{"compound": "Si", "system": "Gd_Si center", "method": "G₀W₀@r²SCAN + r²SCAN relaxation energies", "remark": "not converged with the cell's size; a charge may not be stable; not checked against measurements; 4f levels left out", "transition level ε(0/+1) measured from the VBM [eV]": 0.56, "transition level ε(-1/0) measured from the VBM [eV]": 0.75}
{"compound": "amorphous SiO2 with 4.1×10¹⁴ OH/cm²", "system": "full inhibitor layer of 1-hexene (bound by BuCHCH2 + H* → C6H13*), 1.45 nm² cell, 3.4 molecules per nm²", "method": "r²SCAN+rVV10", "remark": "one patch of a glass that a learned potential made; the slab has a lower form; this layer may not form", "diameter of the largest gap after removing the most weakly bound molecule [Å]": 2.1, "fractional surface coverage by the molecules' van der Waals spheres": 0.95, "diameter of the largest opening between the molecules [Å]": 1.4, "average height of each molecule's highest atom above the surface [Å]": 5.1}
{"compound": "neutral Na atom interacting with a neutral V atom in vacuum", "system": "lowest electronic state found, classical scattering by the repulsive part of the potential, by centre-of-mass energy", "method": "scalar-relativistic r²SCAN", "remark": "not checked against measurements", "transport cross-section σtr at E = 100 eV [Å²]": 2.85, "transport cross-section σtr at E = 300 eV [Å²]": 1.50, "transport cross-section σtr at E = 1000 eV [Å²]": 0.690, "transport cross-section σtr at E = 3000 eV [Å²]": 0.306}
{"compound": "SiH/Ru(0001) adsorption system", "method": "rev-vdW-DF2", "minimum bond length from adsorbed-species silicon to surface ruthenium [Å]": 2.38, "Si–H bond length in the adsorbate [Å]": 1.50}
{"compound": "bare (100) face of TiN", "system": "reaction Mo(NtBu)2(NMe2)2 → Mo(NtBu)2(NMe2)* + NMe2* (Mo(NtBu)2(NMe2)2 = bis(tert-butylimido)bis(dimethylamido)molybdenum) at a full inhibitor layer of pyridine (bound by pyridine → C5H4N* + ½ H2; 4.5 per nm²), less one molecule per cell,, 1.78 nm² cell, gas at 10 Pa", "method": "transition-state theory on optB88-vdW//r²SCAN+rVV10", "remark": "not checked against measurements; a product has no bond to the surface, and might desorb; from a constrained structure, not a true saddle; the product can fall back, so it assumes a further step that takes 1 s; with estimated vibrations", "log10(net TOF / s⁻¹) at 150 °C, without competing reactions": -21.6, "log10(net TOF / s⁻¹) at 250 °C, without competing reactions": -21.2, "log10(net TOF / s⁻¹) at 350 °C, without competing reactions": -20.8}
{"compound": "Ge(100)-(2×1)-H phase with all dimers doubly occupied as H–Ge–Ge–H", "system": "band of the symmetric Hf-Cl stretch of Cl bonded to Hf (one mode per cell) at the reacting site after the step Ge-H* + HfCl4 → Ge-HfCl3* + HCl, 1.3 nm² cell", "method": "r²SCAN+rVV10", "remark": "the product may have lower forms", "harmonic normal-mode frequency [cm⁻¹]": 380, "harmonic frequency with H replaced by D [cm⁻¹]": 380}
{"compound": "Ru2LaAs2", "space_group": "I4/mmm", "system": "r2SCAN structure", "method": "r²SCAN + spin-orbit coupling + Boltzmann transport with a constant relaxation time", "remark": "the same calculation in r2SCAN missed its lab check on Hall coefficients for a constant mean free path; so anisotropic that a polycrystal's value can lie far from the mean", "ordinary RH (B ∥ a, B → 0, 295 K) [×10⁻¹⁰ m³/C]": 2.35, "295 K low-field ordinary Hall coefficient (B along c, electrons negative, holes positive) [×10⁻¹⁰ m³/C]": -4.90, "directionally averaged low-field Hall coefficient R0 at T = 295 K [×10⁻¹⁰ m³/C]": -0.069}
{"compound": "4H-SiC", "space_group": "P63mc", "system": "H_i-O_C complex, 4H polytype, charge -1, C1 symmetry, local vibrational mode: the 3rd highest of 4, a bend or wag of H across its bonds to Si and Si", "method": "r2SCAN", "mode frequency (harmonic) [cm⁻¹]": 1221}